Computed values

formula, symmetry, case, functional, computed energy gap [eV]
MgMoSe4, C2/c, -1.5% biaxial strain in the (010) plane, rMS-RPBEl, 0.00
AlB2N3, #119, -, LDA, 3.17